DFT results

## Eu$_2$TiSbO$_7$ (space group #46)
r2SCAN results
electrons per atom (filled shells, Sb 5s): 0.7
band centre from the Fermi level (filled shells, Sb 5s): -10.80 eV
electrons per atom (filled shells, Sb 5p): 1.1
band centre from the Fermi level (filled shells, Sb 5p): -7.54 eV
electrons per atom (filled shells, O 2p): 4.9
band centre from the Fermi level (filled shells, O 2p): -4.94 eV

## La$_4$Ni$_2$Au$_5$ (space group #10)
r2SCAN results
electrons per atom (filled shells, Au 5d): 9.6
band centre from the Fermi level (filled shells, Au 5d): -4.94 eV

## Y$_2$RhPtGa$_4$ (space group #38)
r2SCAN results
electrons per atom (filled shells, Y 4d): 2.0
band centre from the Fermi level (filled shells, Y 4d): -2.61 eV
electrons per atom (filled shells, Rh 4d): 8.4
band centre from the Fermi level (filled shells, Rh 4d): -2.41 eV
electrons per atom (filled shells, Pt 5d): 8.9
band centre from the Fermi level (filled shells, Pt 5d): -3.73 eV

## AgInBi (space group #216)
r2SCAN+rVV10 results
electrons per atom (filled shells, Ag 4d): 9.8
band centre from the Fermi level (filled shells, Ag 4d): -5.38 eV
electrons per atom (filled shells, In 5s): 1.5
band centre from the Fermi level (filled shells, In 5s): -5.10 eV
electrons per atom (filled shells, In 5p): 1.9
electrons per atom (filled shells, Bi 6s): 1.8

## AgZn2Ga3 (space group Fddd)
r2SCAN results
electrons per atom (filled shells, Ga 4p): 2.5
band centre from the Fermi level (filled shells, Ga 4p): -3.94 eV

## Th$_2$Hg$_3$Sn$_3$ (space group #47)
r2SCAN results
electrons per atom (filled shells, Th 6d): 3.2
band centre from the Fermi level (filled shells, Th 6d): -2.68 eV
electrons per atom (filled shells, Th 5f): 0.5
band centre from the Fermi level (filled shells, Th 5f): -1.37 eV
electrons per atom (filled shells, Hg 5d): 9.9
band centre from the Fermi level (filled shells, Hg 5d): -7.59 eV

## Cs2Mn(CO3)2 (space group R-3m)
r2SCAN+U results
electrons per atom (filled shells, O 2p): 4.9
band centre from the valence band top (filled shells, O 2p): -3.31 eV

## ScNi$_6$Si$_4$ (space group #187)
r2SCAN results
electrons per atom (filled shells, Sc 3d): 2.0
band centre from the Fermi level (filled shells, Sc 3d): -2.62 eV
electrons per atom (filled shells, Ni 3d): 8.9
band centre from the Fermi level (filled shells, Ni 3d): -2.71 eV
electrons per atom (filled shells, Si 3p): 3.1
band centre from the Fermi level (filled shells, Si 3p): -4.59 eV

## Y$_2$(CO$_3$)$_2$(C$_2$O$_4$)·2H$_2$O (space group #63)
r2SCAN+rVV10 results
electrons per atom (filled shells, O 2p): 4.8
band centre from the valence band top (filled shells, O 2p): -2.98 eV

## C$_{14}$H$_{11}$NO$_3$ (space group #4)
r2SCAN+rVV10 results
electrons per atom (filled shells, C 2p): 2.8
band centre from the valence band top (filled shells, C 2p): -4.10 eV
electrons per atom (filled shells, H 1s): 0.7
band centre from the valence band top (filled shells, H 1s): -5.11 eV
electrons per atom (filled shells, O 2p): 4.4
band centre from the valence band top (filled shells, O 2p): -3.87 eV

## MgZrPdAg (space group #216)
r2SCAN results
electrons per atom (filled shells, Zr 4d): 3.2
band centre from the Fermi level (filled shells, Zr 4d): -2.11 eV
electrons per atom (filled shells, Pd 4d): 9.3
band centre from the Fermi level (filled shells, Pd 4d): -3.36 eV
electrons per atom (filled shells, Ag 4d): 9.7
band centre from the Fermi level (filled shells, Ag 4d): -5.55 eV

## Cu$_2$PuCl$_6$ (space group #14)
r2SCAN+U+rVV10 results
electrons per atom (filled shells, Cu 3d): 9.8
band centre from the valence band top (filled shells, Cu 3d): -1.39 eV
electrons per atom (filled shells, Pu 6d): 2.2
electrons per atom (filled shells, Pu 5f): 5.0
band centre from the valence band top (filled shells, Pu 5f): -1.47 eV
electrons per atom (filled shells, Cl 3p): 5.3

## CsZnIn$_2$Cl$_5$ (space group #140)
r2SCAN+rVV10 results
electrons per atom (filled shells, Cs 5p): 6.0
band centre from the valence band top (filled shells, Cs 5p): -7.25 eV
electrons per atom (filled shells, Zn 3d): 10
band centre from the valence band top (filled shells, Zn 3d): -6.55 eV
electrons per atom (filled shells, In 5s): 1.9
band centre from the valence band top (filled shells, In 5s): -2.17 eV

## Sc$_4$Ni$_2$PdCu (space group #166)
r2SCAN results
electrons per atom (filled shells, Sc 3d): 1.9
band centre from the Fermi level (filled shells, Sc 3d): -2.18 eV
electrons per atom (filled shells, Ni 3d): 8.9
band centre from the Fermi level (filled shells, Ni 3d): -1.99 eV
electrons per atom (filled shells, Pd 4d): 9.3
band centre from the Fermi level (filled shells, Pd 4d): -3.98 eV

## Mg3ZrRh3 (space group Cmmm)
r2SCAN results
electrons per atom (filled shells, Zr 4d): 3.0
band centre from the Fermi level (filled shells, Zr 4d): -2.82 eV
electrons per atom (filled shells, Rh 4d): 8.7
band centre from the Fermi level (filled shells, Rh 4d): -2.52 eV

## Ca$_3$(BO$_3$)$_2$ (space group #2)
r2SCAN results
electrons per atom (filled shells, B 2p): 1.0
band centre from the valence band top (filled shells, B 2p): -4.46 eV
electrons per atom (filled shells, O 2p): 5.1
band centre from the valence band top (filled shells, O 2p): -2.72 eV

## Bi$_2$Te$_3$ (space group #42)
r2SCAN+rVV10 results
electrons per atom (filled shells, Bi 6s): 2.0
band centre from the valence band top (filled shells, Bi 6s): -10.87 eV
electrons per atom (filled shells, Bi 6p): 2.6
electrons per atom (filled shells, Te 5s): 1.9
band centre from the valence band top (filled shells, Te 5s): -10.75 eV
electrons per atom (filled shells, Te 5p): 4.3

## Au$_2$BiSb$_2$ (space group #166)
r2SCAN+rVV10 results
electrons per atom (filled shells, Au 5d): 9.6
band centre from the Fermi level (filled shells, Au 5d): -5.02 eV
electrons per atom (filled shells, Bi 6s): 2.0
band centre from the Fermi level (filled shells, Bi 6s): -11.02 eV
electrons per atom (filled shells, Bi 6p): 3.1
band centre from the Fermi level (filled shells, Bi 6p): -3.28 eV

## Na$_4$GaRh$_3$S$_8$ (space group #166)
r2SCAN results
electrons per atom (filled shells, Ga 4s): 1.0
band centre from the valence band top (filled shells, Ga 4s): -6.77 eV
electrons per atom (filled shells, Ga 4p): 1.7
electrons per atom (filled shells, Rh 4d): 7.8
band centre from the valence band top (filled shells, Rh 4d): -2.24 eV
electrons per atom (filled shells, S 3p): 4.7

## Mn$_3$FeSe$_6$ (space group #146)
r2SCAN results
electrons per atom (filled shells, Mn 3d): 5.3
band centre from the Fermi level (filled shells, Mn 3d): -3.43 eV
electrons per atom (filled shells, Fe 3d): 6.2
band centre from the Fermi level (filled shells, Fe 3d): -3.99 eV
electrons per atom (filled shells, Se 4p): 4.7
band centre from the Fermi level (filled shells, Se 4p): -3.11 eV

## Bi2MgO5 (space group P21/c)
r2SCAN results
electrons per atom (filled shells, Bi 6s): 1.4
band centre from the valence band top (filled shells, Bi 6s): -8.73 eV
electrons per atom (filled shells, Bi 6p): 1.2
band centre from the valence band top (filled shells, Bi 6p): -3.82 eV
electrons per atom (filled shells, O 2p): 5.1
band centre from the valence band top (filled shells, O 2p): -2.41 eV

## Y$_3$PtIn$_3$Sn$_2$ (space group #189)
r2SCAN results
electrons per atom (filled shells, In 5p): 2.2
band centre from the Fermi level (filled shells, In 5p): -3.70 eV
electrons per atom (filled shells, Sn 5s): 1.3
band centre from the Fermi level (filled shells, Sn 5s): -8.18 eV
electrons per atom (filled shells, Sn 5p): 3.0
band centre from the Fermi level (filled shells, Sn 5p): -3.03 eV

## BaSnV$_2$O$_8$ (space group #12)
r2SCAN results
electrons per atom (filled shells, V 3d): 2.9
band centre from the valence band top (filled shells, V 3d): -2.78 eV
electrons per atom (filled shells, O 2p): 4.9
band centre from the valence band top (filled shells, O 2p): -1.83 eV

## Hf$_3$Ti$_2$Sn (space group #65)
r2SCAN results
electrons per atom (filled shells, Hf 5d): 3.1
band centre from the Fermi level (filled shells, Hf 5d): -1.63 eV
electrons per atom (filled shells, Ti 3d): 2.8
band centre from the Fermi level (filled shells, Ti 3d): -1.18 eV
electrons per atom (filled shells, Sn 5s): 1.3
band centre from the Fermi level (filled shells, Sn 5s): -8.26 eV